Within GGA-PBEsol, single-layer NbOCl₂ with the NbOI₂-type structure (uniform polarization reversal at fixed lattice) (remark: not checked against measurements) is found to have a switching barrier of 19.62 meV per 8-atom cell.